Simulation summary

Q: What does rev-vdW-DF2 give for the reaction MoI2* + H* → MoI* + HI* on Mo/Si-terminated tetragonal MoSi2(110) (remark: this method puts whole depositions too far uphill)?
A: The reaction energy (each species adsorbed separately) is 1.85 eV.

Q: What does rev-vdW-DF2 give for the dissociation step *CHCH(CH)O → *CHCHO + *CH on the (100) facet of Rh (remark: not checked against measurements)?
A: The reaction energy (each species adsorbed separately) is -1.54 eV.

Q: What does optB88-vdW//rev-vdW-DF2 give for the reaction Ir(cod)(Cp)* → Ir(cod)* + (Cp)* on Ir(100) (cod: 1,5-cyclooctadiene) (remark: this method puts whole depositions too far uphill)?
A: The reaction energy (each species adsorbed separately) is -3.96 eV.

Q: What does rev-vdW-DF2//r²SCAN+rVV10 give for the reaction N-TiCl3* + NH → N-TiCl2(NH)* + Cl (ligand's substitution by a radical; following N-H* + TiCl4 → N-TiCl3* + HCl; the grafted Ti is bonded to one N and two NH of the surface) on TiN(111), with a full layer of NH in the places of the next N (0.93 nm² cell) (remark: not checked against measurements)?
A: The reaction energy (from the separated reactants to the separated products) is -0.39 eV.

Q: What does r²SCAN on r²SCAN+rVV10 geometries give for the reaction La-O + HF → La-F + H-O of one molecule with one La-O bond in La₂Hf₂O₇ with an amorphous structure (lowest-lying among such bonds considered) (remark: the same calculation in r2SCAN+rVV10 missed its lab check on reaction energies; a learned potential made the glass; the search is unsure in glasses with a metal)?
A: The reaction energy (from the free gas and the empty glass, negative if favourable) is -2.08 eV.

Q: What does rev-vdW-DF2 give for H₂O(ads) → OH(ads) + H(ads) on Ru(10-15) with 1.2 nm⁻² of preadsorbed 2,3-dimethylbutadiene (1.69 nm² cell, dmbd: 2,3-dimethylbutadiene) (remark: not checked against measurements)?
A: The reaction energy (each species adsorbed separately) is -0.94 eV.

Q: What does optB88-vdW//rev-vdW-DF2 give for the splitting of adsorbed SiCl₂I into adsorbed SiCl₂ and one iodine adatom on the silicon-terminated (210) face of HfSi (axis lengths b < c < a) (remark: not checked against measurements)?
A: The reaction energy (each species adsorbed separately) is -0.22 eV.

Task: estimate the optB88-vdW//rev-vdW-DF2 result for AlF₂_ads → AlF_ads + F_ads on aluminum-terminated NiAl(100) (remark: this method puts whole depositions too far uphill).
Answer: reaction energy (each species adsorbed separately) -0.38 eV

Task: estimate the PBE0-D3(BJ) on r²SCAN+rVV10 geometries result for the reaction Si-O + HCl → Si-Cl + H-O of one molecule with one Si-O bond in a-SiOₓ (x = 1.5, Si₄₄O₆₆ model) (lowest-lying among such bonds considered) (remark: the same calculation in r2SCAN+rVV10 missed its lab check on reaction energies; the glass is a bond-switching model).
Answer: reaction energy (from the free gas and the empty glass, negative if favourable) -0.21 eV

Task: estimate the optB88-vdW//rev-vdW-DF2 result for CH₂C(O)CHCHCHCH(a) → CH₂C(O)CHCHCHC(a) + H(a) on the Pt(111) facet (remark: not checked against measurements).
Answer: reaction energy (each species adsorbed separately) 0.27 eV

Task: estimate the r²SCAN+rVV10//rev-vdW-DF2 result for the reaction Zr(CH3NCH2)(N(CH3)2)2(Cp)* → Zr(N(CH3)2)2(Cp)* + CH3NCH2* on Al-terminated D023-ZrAl3(110) (remark: this method puts whole depositions too far uphill).
Answer: reaction energy (each species adsorbed separately) -0.50 eV

Q: What does RPBE//rev-vdW-DF2 give for the elementary step NiCl₂* → NiCl* + Cl* on δ-phase Ni₂Si(100) in the b < a < c axis setting (Ni termination) with H pre-adsorbed at 11.5 per nm² (surface cell area 1.05 nm²) (remark: this method puts whole depositions too far uphill; the layer rearranges into a higher form than its reference, and a lower one may exist)?
A: The reaction energy (each species adsorbed separately) is -0.41 eV.

Q: What does HSE06-D3(BJ)//r²SCAN+rVV10 give for the etch step (*NH)SiF2(CH3) + HF(g) + NH3(g) → *NH2 + NH3(g) + SiF3(CH3)(g) (HF breaking the last Si-N back bond, with NH3 as the proton's relay) on single-silanol-terminated (101) surface of α-cristobalite SiO₂ with a hydroxyl density of 4.9 nm⁻² (1.63 nm² surface cell) (remark: not checked against measurements)?
A: The reaction energy (from the separated reactants to the separated products) is -0.37 eV, the reaction energy (from the separated reactants to the separated products, at the best site found) is -0.54 eV and the reaction energy (from the separated reactants to the adsorbed products, before desorption) is -1.19 eV.

Q: What does optB88-vdW//rev-vdW-DF2 give for the reaction HCO* → CH* + O* on Al/Cu-terminated θ-CuAl2(101) (remark: not checked against measurements; the surface itself rearranges)?
A: The reaction energy (each species adsorbed separately) is -1.66 eV.

Q: What does rev-vdW-DF2//r²SCAN+rVV10 give for the etch step *RuCl3 + *Cl → RuCl4(g) (the Ru is an adatom, and takes Cl from the terrace) on RuAl(110) with 1.0 Cl per nm² on its terrace (1.00 nm² surface cell) (remark: not checked against measurements; a structure isn't fully relaxed; its electronic state is in doubt; r2SCAN+rVV10's magnetism here may be an artefact; the open-shell product is less sure)?
A: The reaction energy (to the separated products) is 5.76 eV and the desorption energy of the gaseous product (from its lowest adsorbed form found) is 6.17 eV.

Q: What does r²SCAN+rVV10 give for the etch step SOCl2(g) → Cl (on 1 Ni) + SOCl (on 2 Ni and 1 O), with the surface's Ni-O parted (SOCl2 breaking its S-Cl bond) on bare NiO(100) (1.38 nm² cell) (remark: not checked against measurements; no Hubbard U)?
A: The reaction energy (from the separated reactants to the product) is -1.55 eV.

Q: What does optB88-vdW//rev-vdW-DF2 give for the reaction Al(CH3CH(CH2)CH3)(dmap)* → Al(dmap)* + CH3CH(CH2)CH3* on Al/Cu-terminated η2-CuAl(001) (axes b < c < a) (dmap: 1-dimethylamino-2-propoxide) (remark: this method puts whole depositions too far uphill)?
A: The reaction energy (each species adsorbed separately) is -0.03 eV.

Q: What does optB88-vdW//rev-vdW-DF2 give for the reaction Co(tmeda)Cl2* → Co(CH3N(CH3)CH2CHN(CH3)CH3)Cl2* + H* on Co(0001) (tmeda: tetramethylethylenediamine) (remark: this method puts whole depositions too far uphill; a bond is so stretched that an adsorbate may be little more than its pieces)?
A: The reaction energy (each species adsorbed separately) is 0.92 eV.

Q: What does optB88-vdW//rev-vdW-DF2 give for SiH₂I₂* → SiHI₂* + H* on NiSi₂(111), Si-terminated, 1.7 PF₃ nm⁻² precoverage (surface cell area 1.15 nm²) (remark: not checked against measurements; an adsorbed state may be short-lived)?
A: The reaction energy (each species adsorbed separately) is -1.01 eV.

Task: estimate the RPBE//rev-vdW-DF2 result for Si₂H₆* ⟶ SiH₃SiH₂* + H* on a 8.9 nm⁻² Cl-precovered, Si-terminated IrSi(011) surface (b < a < c) (surface cell area 1.57 nm²) (remark: not checked against measurements).
Answer: reaction energy (each species adsorbed separately) -0.47 eV

Q: What does rev-vdW-DF2 give for Si₃H₈* + Br* → SiH₃SiH₂SiH₂* + HBr* at the Si-terminated (110) facet of Mo₃Si with 7.4 Br per nm² already preadsorbed (surface cell area 1.35 nm²) (remark: not checked against measurements; it may split as it lands)?
A: The reaction energy (each species adsorbed separately) is 0.32 eV.

Task: estimate the rev-vdW-DF2//r²SCAN+rVV10 result for the etch step *GeBr3 + HBr(g) → *GeBr3-Br + H (on 1 O) (HBr splitting its H-Br bond; once the site has reacted with 3 HBr) on bare rutile GeO2(110) (1.07 nm² cell) (remark: not checked against measurements; other bonds change too; sensitive to the slab's thickness).
Answer: reaction energy (from the separated reactants to the product) -1.67 eV

Q: What does r²SCAN+rVV10//rev-vdW-DF2 give for SiIOH_ads → SiOH_ads + I_ads on silicon-terminated Mo₅Si₃(110) (remark: not checked against measurements)?
A: The reaction energy (each species adsorbed separately) is -0.68 eV.

Task: estimate the optB88-vdW//rev-vdW-DF2 result for CH₃F_ads → CH₃_ads + F_ads on aluminum-terminated Ni₂Al₃(10-11) (remark: not checked against measurements).
Answer: reaction energy (each species adsorbed separately) -3.12 eV

Task: estimate the rev-vdW-DF2//r²SCAN+rVV10 result for the etch step *NbF + *F → NbF2(g) (the Nb is an adatom, and takes F from the terrace) on Nb(110) with 3.3 F per nm² on its terrace (1.23 nm² cell) (remark: not checked against measurements).
Answer: reaction energy (to the adsorbed products, before desorption) -0.43 eV

Task: estimate the RPBE//rev-vdW-DF2 result for the reaction HCOOH* → CHOH* + O* on Mo(321) precovered with 3.6 N(CH3)2 per nm² (1.11 nm² cell) (remark: not checked against measurements; an adsorbed state may be short-lived).
Answer: reaction energy (each species adsorbed separately) -0.86 eV

Task: estimate the HSE06-D3(BJ)//r²SCAN+rVV10 result for the etch step *NH2 + *NH → *N + NH3(g) (NH3 forming from NH2 and a neighbouring NH; once the site has reacted with 3 HBr) on β-Si₃N₄(0001) (clean surface) (1.50 nm² surface cell) (remark: not checked against measurements; the initial surface may have a lower form; the surface is metastable, as it has a lower form).
Answer: reaction energy (to the separated products) 1.77 eV and reaction energy (to the adsorbed products, before desorption) -0.42 eV

Task: estimate the HSE06-D3(BJ)//r²SCAN+rVV10 with a ωB97M-V cluster correction result for the etch step (*Ge)GeH(OH)2 → *GeH + Ge(OH)2(g) (Ge(OH)2 leaving) on Ge(111), with one H on each top Ge atom (1.25 nm² cell) (remark: r2SCAN+rVV10 missed its lab check on desorption).
Answer: reaction energy (to the separated products) 0.80 eV and desorption energy of the gaseous product 0.24 eV

Q: What does rev-vdW-DF2 give for the reaction Ta(NH2)Cp(CO)3* → TaCp(CO)3* + NH2* on N-terminated ε-TaN(10-11) (remark: this method puts whole depositions too far uphill)?
A: The reaction energy (each species adsorbed separately) is -1.70 eV.

Q: What does HSE06-D3(BJ)//r²SCAN+rVV10 give for the etch step (*Si)2(*SiH)Si• + XeF2(g) → (*Si)2(*SiH)SiF + XeF(g) (the dangling bond taking F from XeF2) on Si(100)-(2×1), with one H on each dimer atom (1.18 nm² cell) (remark: not checked against measurements; other bonds change too)?
A: The reaction energy (from the separated reactants to the separated products) is -3.28 eV, the reaction energy (from the separated reactants to the adsorbed products, before desorption) is -6.34 eV and the desorption energy of the gaseous product is 3.06 eV.

Task: estimate the optB88-vdW//rev-vdW-DF2 result for the reaction Al(CH3)3* → Al(CH3)2* + CH3* on Al/Co-terminated CoAl(110) precovered with 6.6 Cl per nm² (0.91 nm² cell) (remark: this method puts whole depositions too far uphill).
Answer: reaction energy (each species adsorbed separately) -0.51 eV

Task: estimate the r²SCAN+rVV10//rev-vdW-DF2 result for the reaction SiHCl3* → SiHCl2* + Cl* on Si-terminated CoSi2(111) precovered with 9.0 Cl per nm² (1.12 nm² cell) (remark: not checked against measurements; the surface itself rearranges; the layer rearranges into a higher form than its reference, and a lower one may exist; may include a further rebuilding of the surface).
Answer: reaction energy (each species adsorbed separately) 1.68 eV